Within DFT-r2SCAN, RhRuZr6 [I4/mmm, #139] ((001) in-plane biaxial strain of -2.4%) is found to have a volume of 19.8 Å³ per atom.
Nb5B6 [Cmmm, #65] ((001) in-plane biaxial strain of -0.5%) was studied in DFT-r2SCAN, where its volume equals 10.7 Å³ per atom.
Within DFT-HSE06, NbMn2CaO6 [P1, #1] is found to have a volume of 11.9 Å³ per atom.
Within PET-MAD-S 1.6 (machine-learned potential), beta-Mn-type Al2Mo3C (under uniaxial strain of -0.8% in the [111] direction) is found to have a volume of 13.3 Å³ per atom.
Within MACE-MPA-0 (machine-learned potential), Au2Sr4O [P2_1/m, #11] is found to have a volume of 32.7 Å³ per atom.
GaPd6Ba2As [R-3m, #166] (under uniaxial strain of -1% in the [0001] direction) was studied in r²SCAN+rVV10, where its volume equals 21.5 Å³ per atom.
ZnLiNaS2 [I-4m2, #119] was studied in PET-MAD-S 1.6 (machine-learned potential), where its volume equals 18.8 Å³ per atom.
Within SCAN+rVV10, PtZr2HfS8 [P2/m, #10] is found to have a volume of 21.5 Å³ per atom.
Pb2Hg2S3Te [R3m] was studied in PET-MAD-S 1.6 (machine-learned potential), where its volume equals 32.7 Å³ per atom.
CdHg2S2Se [Cmc21] (at 3 GPa) was studied in GAM, where its volume equals 27.4 Å³ per atom.
Ga2MnBa2O6 [R-3m, #166] (at p = 5 GPa) was studied in DFT-PBEsol, where its volume equals 13.7 Å³ per atom.
Within DFT-r2SCAN, WBa3O6 [Fm-3m, #225] is found to have a volume of 17.4 Å³ per atom.